Q: What does PBEsol ΔSCF on r2SCAN+rVV10 geometries give for an O atom (bonded to C and Si of the surface) of reacted atomic O (turned into CH3O (with CH3 from the slab, on Si)) on SiO2(101) (α-cristobalite, 4.9 Si–CH3 nm⁻²) (surface concentration Γ = 0.61 nm⁻²) (remark: not checked against measurements; other products may be lower)?
A: The E_B(O 1s) − E_B(O 1s of O bonded to 2 H in gas-phase H2O) is -2.56 eV.

Task: estimate the r2SCAN result for an H atom (neighbours Ga at 1.62 Å (which has 5 O), In at 1.81 Å (4 O); nearest O at 2.25 and 2.32 Å) at an O vacancy holding one H (charge -1; as H on metal; the missing O was bonded to 3 In and 1 Ga; nearest metals In at 1.6 Å, In at 1.8 Å, In at 2.2 Å, Zn at 3.5 Å and Ga at 3.6 Å) in amorphous InGaZnO4 (remark: such values missed their lab check, which had only other elements; a learned potential made the glass; metals trap two of the electrons, and in HSE06 such forms are almost never as stable as charge +1).
Answer: ²H quadrupolar coupling constant (C_Q) 0.102 MHz and quadrupolar asymmetry 0.14

Task: estimate the transition-state theory on rev-vdW-DF2//r2SCAN+rVV10 result for the reaction [C4H7O]* + Ru(EtCp)2 → EtCp* + [C4H7O]Ru(EtCp)* (Ru(EtCp)2 = bis(ethylcyclopentadienyl)ruthenium) at a full inhibitor layer of butanal (bound by butanal → C4H7O* + ½ H2; 6.1 per nm²), less one molecule per cell, on clean (0001) surface of cobalt (supercell area 1.47 nm², p_gas = 10 Pa) (remark: not checked against measurements; a structure isn't fully relaxed; from a constrained structure, not a true saddle; the reference layer relaxed to a lower form; with estimated vibrations).
Answer: log10 k_fwd (k_fwd in s⁻¹, adsorbed reactant) at 250 °C -44.8

Task: estimate the HSE06 result for Cu migration by the interstitial mechanism in monoclinic HfO2 in P21/c (path: the lowest for long-range travel, charge +2) (remark: a rival form or path lies close; not checked against measurements).
Answer: migration volume (positive if pressure raises the barrier) 6.2 Å^3

Task: estimate the r2SCAN result for an O atom (bonded to 3 Ga; 2.92 Å from the defect) at an O vacancy (charge 0; the missing O was bonded to 2 In, 1 Ga and 1 Zn; nearest metals Ga at 1.5 Å, In at 1.9 Å, Zn at 2.0 Å, In at 2.6 Å and Ga at 3.0 Å) in In-Ga-Zn oxide (amorphous, 3:1:2 metal atomic ratio) (remark: not checked against measurements; a learned potential made the glass; with the core hole its sign may differ).
Answer: initial-state O 1s core-level binding energy shift relative to the O average in the defect-free film 0.22 eV and initial-state ΔBE(O 1s) vs. the same atom without the defect -0.12 eV

Task: estimate the transition-state theory on optB88-vdW//r2SCAN+rVV10 result for the reaction Ti(NMe2)4 → C8H23N4Ti* + H* (by C-H scission; Ti(NMe2)4 = tetrakis(dimethylamido)titanium) at a full inhibitor layer of bis(dimethylamino)dimethylsilane (bound by SiMe2(NMe2)2 → SiC6H17N2* + ½ H2; 1.9 per nm²) on clean (0001) surface of ruthenium (supercell area 1.57 nm², p_gas = 10 Pa) (remark: not checked against measurements; assumes that the H is carried off; the inhibitors move aside, over an unknown barrier; with estimated vibrations).
Answer: log10 of the site-normalised net rate (s⁻¹) at 150 °C, parallel reactions not considered -11.6, log10 of the site-normalised net rate (s⁻¹) at 250 °C, parallel reactions not considered -10.7 and log10 of the site-normalised net rate (s⁻¹) at 350 °C, parallel reactions not considered -10.1

Q: What does r2SCAN+rVV10 give for a surface Ir atom (bonded to 9 Ir, and to N of the adsorbate; 1.3 Å below the adsorbate-free surface's top heavy atom) beside intact adsorbed pyrrole on Ir(111)-(2×2) with 0.25 ML of O in fcc sites (surface concentration Γ = 0.98 nm⁻²) (remark: a bond of the surface opens)?
A: The Ir-Ir bond length (min) is 2.64 Å, the d_max(Ir–Ir) is 2.83 Å and the interatomic distance of the Ir-N bond (substrate to adsorbate) is 2.10 Å.

Task: estimate the optB88-vdW//r2SCAN+rVV10 result for the reaction MoO2(acac)2 → MoO2(acac)2* (between the inhibitors; MoO2(acac)2 = bis(acetylacetonato)dioxomolybdenum) at a full inhibitor layer of bis(dimethylamino)dimethylsilane (bound by SiMe2(NMe2)2 → SiC6H17N2* + ½ H2; 2.0 per nm²) on clean (110) surface of molybdenum (1.54 nm² of surface per supercell) (remark: not checked against measurements; the inhibitors move aside, over an unknown barrier).
Answer: E(adsorbed products) − E(separated reactants) -1.65 eV

Task: estimate the r2SCAN+rVV10 result for dicobalt hexacarbonyl tert-butylacetylene adsorbed on bare AlN(10-10) (coverage 0.59 per nm², reacted: 2 of its C on 1 N, 4 of its O on 1 Al, 1 of its Co on 1 Al, rearranged, and in the adsorbate 1 C-C and 1 Co-C bonds formed) (remark: not checked against measurements; other products may be lower).
Answer: reaction energy for chemisorption from the gas, with reaction at the surface (negative = exothermic) -6.29 eV

Task: estimate the CCSD(T)//ωB97X-D3(BJ) result for dissociative electron attachment to gas-phase CHFCl yielding H⁻ and CFCl (remark: not checked against measurements).
Answer: thermochemical threshold at 0 K 2.45 eV

Q: What does CCSD(T)//ωB97X-D3(BJ) give for the gas-phase dissociative electron attachment e⁻ + B(SiMe3)Cl2 → BCl2 + SiMe3⁻ (remark: not checked against measurements)?
A: The thermochemical threshold at 0 K is 2.95 eV.

Q: What does PBEsol give for Mg on Ni's site in B2 NiAl in Pm-3m (remark: not checked against measurements)?
A: The relaxation volume is 9.3 Å^3, the slope of the defect formation energy versus biaxial strain in the (001) plane (tensile positive) is -69 meV/% and the slope of defect formation energy vs. axial tensile strain, uniaxial stress in the [100] direction is -21 meV/%.

Q: What does B3LYP-D4/C-PCM with no outer waters give for the solute C6H9NO6 in liquid H2O (singlet, protonated at amine N and carboxyl O ×2; ligand, in any protonation state: nitrilotriacetate)?
A: The distance from the most positive H to its bonded O atom is 0.978 Å and the ZPE is 438.0 kJ/mol.

Q: What does rev-vdW-DF2 give for SiH2Cl2 adsorbed on Ni-terminated δ-Ni2Si(100) (axes b < a < c) precovered with 2.9 PF3 per nm² (slab area 1.05 × 10⁻¹⁴ cm² per cell) (remark: the layer rearranges into a higher form than its reference, and a lower one may exist; it may split as it lands)?
A: The minimum adsorbate–surface Si–Ni distance is 2.20 Å, the minimum adsorbate–surface H–Ni distance is 1.55 Å, the minimum adsorbate–surface Cl–Ni distance is 2.39 Å, the d_max(Cl-Si) within the adsorbate is 2.18 Å and the d_max(Si-H) within the adsorbate is 1.74 Å.

Task: estimate the PBEsol result for wurtzite-type ZnO with calcium substituted on 25% of the cation sites ((0001) growth plane, -3% biaxial strain, one quasi-random Zn36Ca12O48 simulation cell, free of domain walls) (remark: not checked against measurements).
Answer: piezoelectric coefficient e33 1.09 C/m², piezoelectric coefficient e31 -0.71 C/m², piezoelectric coefficient e15 -0.60 C/m² and effective piezoelectric stress coefficient e31,f of a clamped film -1.30 C/m²

Q: What does B2GP-PLYP-D3(BJ)//ωB97X-D3(BJ) give for the gas-phase dissociative ionization e⁻ + Ta(OH) → Ta⁺ + OH + 2 e⁻ (remark: not checked against measurements; spin-contaminated; an atom's spin-orbit lowering may be too small)?
A: The thermochemical threshold at 0 K is 12.30 eV.